Sc3MnC3 in Cmcm, (001) surface, 4.7 Å film by r2SCAN → surface formation energy 1.50 J m⁻²
Ca1 Cu4 Zn2(101) in #139, slab thickness = 11.7 Å by r2SCAN+D4 → surface formation energy 1.56 J m⁻²
Br1 Cs2 I3 Pb1(001) in #71, slab thickness = 9.5 Å by MACE-MPA-0 (machine-learned potential) → surface formation energy 0.09 J m⁻²
In1 N1 Ti2(11-20) in #160, slab thickness = 4.6 Å by HSE06 (remark: doubtful: it includes the strain energy of another functional's geometry) → surface formation energy 1.82 J m⁻²
CaPd2GeSi in I4mm, (100) surface, 8.4 Å film by HSE06 (remark: doubtful: it includes the strain energy of another functional's geometry) → surface formation energy 1.12 J m⁻²
Cu1 Hf1 Ti1(110) in #107, slab thickness = 8.6 Å by r2SCAN → surface formation energy 2.11 J m⁻²
Hf2 N2 Ti1 Zr1(010) in #38, slab thickness = 7.5 Å by MS-PBEl (remark: doubtful: it includes the strain energy of another functional's geometry) → surface formation energy 2.28 J m⁻²
Ba1 In1 Pd1(010) in #12, slab thickness = 9.5 Å by r2SCAN+SOC (remark: doubtful: it includes the strain energy of another functional's geometry) → surface formation energy 0.80 J m⁻²
Al1 As1 In1 P1(100) in #31, slab thickness = 6.1 Å by WC (remark: doubtful: it includes the strain energy of another functional's geometry) → surface formation energy 0.79 J m⁻²
Rh3 Ru4(0001) in #176, slab thickness = 8.5 Å by HSE12 (remark: doubtful: it includes the strain energy of another functional's geometry) → surface formation energy 2.71 J m⁻²
Al4 Cu2 Ti3(010) in #12, slab thickness = 6.4 Å by PBEsol → surface formation energy 1.90 J m⁻²
schreibersite (Fe₂NiP), (110) surface plane, slab thickness = 12.5 Å by PET-OMat-S (machine-learned potential) → surface formation energy 1.54 J m⁻²
In1 Se4 Y5(001) in #87, slab thickness = 8.7 Å by HSE06 (remark: doubtful: it includes the strain energy of another functional's geometry) → surface formation energy 0.59 J m⁻²
I2 K1 Tl1(11-20) in #166, slab thickness = 4.9 Å by r2SCAN → surface formation energy 0.14 J m⁻²
BaCo2Ga5 in Immm, (010) surface, 13.7 Å film by PBEsol → surface formation energy 1.19 J m⁻²
Mo1 N1 Zr1(100) in #129, slab thickness = 6.4 Å by SCAN+rVV10 (remark: doubtful: it includes the strain energy of another functional's geometry) → surface formation energy 3.37 J m⁻²
KNaC2 in Pnma, (010) surface, 13.6 Å film by LDA (remark: doubtful: it includes the strain energy of another functional's geometry) → surface formation energy 0.48 J m⁻²
B1 C1 Na1(11-20) in #194, slab thickness = 5.6 Å by r2SCAN+D3(BJ)-ATM → surface formation energy 1.67 J m⁻²
LiZnPO4 in I-4, (100) surface, 11.8 Å film by LDA (remark: doubtful: it includes the strain energy of another functional's geometry) → surface formation energy 0.75 J m⁻²
Al1 As1 Ga2 Te3(010) in #8, slab thickness = 8.2 Å by PBEsol → surface formation energy 0.38 J m⁻²
LiCl in P42/mnm, (101) surface, 10.1 Å film by HSE06 → surface formation energy 0.23 J m⁻²
K1 O3 Tc1(001) in #11, slab thickness = 19.6 Å by HSE06 (remark: doubtful: it includes the strain energy of another functional's geometry) → surface formation energy 0.14 J m⁻²
Au3 In4 Sb2(100) in #71, slab thickness = 9.3 Å by HSE06 (remark: doubtful: it includes the strain energy of another functional's geometry) → surface formation energy 0.46 J m⁻²
Ga1 Pd1 Ru2 Sc4(11-20) in #166, slab thickness = 11.4 Å by PBEsol → surface formation energy 1.64 J m⁻²